First-principles data

When the etch step (*O)3SiF + HF(g) + HF(g) → (*O)2SiF2 + *OH + HF(g) (HF breaking the Si-O back bond, with a second HF as the proton's relay) on α-cristobalite SiO2(101) surface with 4.9 NH2 groups per nm² (simulation cell of 1.63 nm²) is calculated with r2SCAN+rVV10 (remark: the surface is metastable, as it has a lower form), the calculated initial thin-slab band gap including surface states is 5.26 eV and the calculated thin-slab E_gap incl. surface states after reaction and desorption of any volatile product is 5.26 eV.